GGA-PBE predicts that Ga2In2AsPSb2 (Pm) has a formation energy referenced to the P3m1 phases of GaInAsSb and GaInPSb of 0.312 meV/atom.